First-principles data

Within transition-state theory on optB88-vdW//r2SCAN+rVV10, (2,4-dimethylpentadienyl)(ethylcyclopentadienyl)ruthenium adsorbed on a full inhibitor layer of pyridine (bound by pyridine → pyridine*; 2.5 per nm²) on clean Ru(0001) (surface cell area 1.57 nm²) (remark: not checked against measurements; with estimated vibrations) is found to have a Arrhenius activation energy of molecular desorption (250 °C) of 0.88 eV, a log10 of the rate constant of molecular desorption in s⁻¹ (150 °C) of 8.4, a log10 of the rate constant of molecular desorption in s⁻¹ (250 °C) of 10.4 and a log10 of the rate constant of molecular desorption in s⁻¹ (350 °C) of 11.8.
The reaction Ru(acac)2(CO)2 → Ru(acac)2(CO)* + CO (Ru(acac)2(CO)2 = bis(acetylacetonato)dicarbonylruthenium) at a full inhibitor layer of (dimethylamino)trimethylsilane (bound by SiMe3(NMe2) + H* → SiC3H9* + C2H7N; 2.8 per nm²), less one molecule per cell, on amorphous SiO2 film surface with an areal OH density of 4.1/nm² (surface cell area 1.45 nm²) was studied in r2SCAN+rVV10 (remark: an unconfirmed saddle; one patch of a glass that a learned potential made; the slab has a lower form), where its reacting Ru-O distance at the transition state equals 2.89 Å and its reacting Ru-C distance at the transition state equals 2.79 Å.